1. amorphous InGaZnO_x (In/Ga/Zn molar ratio 2/3/1), O atom (bonded to 1 In and 2 Zn; 3.17 Å from the defect) at an O vacancy (charge 0; the missing O was bonded to 2 In and 2 Ga; nearest metals Ga at 1.7 Å, In at 1.9 Å, Ga at 2.6 Å, In at 2.7 Å and Ga at 3.6 Å): LAK on r2SCAN geometries (remark: such values missed their lab check; a learned potential made the glass) ¹⁷O quadrupolar coupling constant C_Q -5.01 MHz
2. amorphous Ga-Zn oxide (Ga:Zn = 5:1), O atom (bonded to 3 Ga; 3.09 Å from the defect) at interstitial H (charge +1; as a hydroxyl; nearest metals Ga at 2.4 Å, Ga at 2.5 Å, Ga at 2.9 Å, Ga at 3.1 Å and Zn at 3.3 Å): DFT (r2SCAN) (remark: such values missed their lab check; a learned potential made the glass) ¹⁷O quadrupolar coupling constant C_Q 6.22 MHz, quadrupolar asymmetry 0.20
3. amorphous gallium zinc oxide with an atomic Ga:Zn ratio of 1:1, O atom (bonded to 1 Ga and 2 Zn; 3.24 Å from the defect) at interstitial H (charge +1; as a hydroxyl; nearest metals Ga at 2.4 Å, Zn at 2.4 Å, Ga at 3.0 Å, Zn at 3.1 Å and Zn at 3.5 Å): LAK on r2SCAN geometries (remark: such values missed their lab check; a learned potential made the glass; the sign means little, as η is near 1) ¹⁷O quadrupolar coupling constant C_Q -3.79 MHz
4. amorphous gallium zinc oxide with an atomic Ga:Zn ratio of 1:2, O atom (bonded to 1 Ga and 3 Zn; 2.51 Å from the defect) at interstitial H (charge +1; as a hydroxyl; nearest metals Zn at 2.5 Å, Zn at 2.5 Å, Zn at 2.5 Å, Zn at 2.8 Å and Zn at 2.8 Å): LAK on r2SCAN geometries (remark: such values missed their lab check; a learned potential made the glass) ¹⁷O quadrupolar coupling constant C_Q -2.62 MHz
5. amorphous indium zinc oxide with an atomic In:Zn ratio of 5:1, O atom (bonded to 3 In; 3.33 Å from the defect) at interstitial H (charge -1; as H on metal; nearest metals In at 1.9 Å, In at 2.0 Å, In at 2.8 Å, Zn at 3.0 Å and In at 3.2 Å): LAK on r2SCAN geometries (remark: such values missed their lab check; a learned potential made the glass; usually not the lowest form at this charge; includes a lasting rearrangement of the glass) ¹⁷O quadrupolar coupling constant C_Q 4.56 MHz
6. amorphous In-Ga oxide (In:Ga = 1:5), O atom (bonded to 3 Ga at 1.83 to 1.93 Å), defect-free, quenched sample 6: LAK on r2SCAN geometries (remark: such values missed their lab check; a learned potential made the glass) ¹⁷O quadrupolar coupling constant C_Q 4.85 MHz
7. amorphous InGaZnO_x (In/Ga/Zn molar ratio 4/2/3), O atom (bonded to 3 In and 1 Ga; 3.40 Å from the defect) at an O vacancy with one H 3.4 Å away (charge -1; as H on metal; the missing O was bonded to 1 In, 1 Ga and 2 Zn; the metals nearest to the vacant site are In at 1.4 Å, In at 2.1 Å, In at 2.1 Å, Zn at 3.0 Å and Ga at 3.4 Å): HSE06 on r2SCAN geometries (remark: such values missed their lab check; a learned potential made the glass; metals trap two of the electrons, and in HSE06 such forms are almost never as stable as charge +1; the sign means little, as η is near 1) ¹⁷O quadrupolar coupling constant C_Q -1.50 MHz
8. amorphous In-Ga-Zn oxide (In:Ga:Zn = 3:2:1), O atom (bonded to 3 In; 3.87 Å from the defect) at interstitial H (charge -1; as H on metal; nearest metals Zn at 1.7 Å, Zn at 1.8 Å, Ga at 3.1 Å, Zn at 3.1 Å and Ga at 3.2 Å): DFT (r2SCAN) (remark: such values missed their lab check; a learned potential made the glass; usually not the lowest form at this charge) ¹⁷O quadrupolar coupling constant C_Q 5.75 MHz, quadrupolar asymmetry 0.39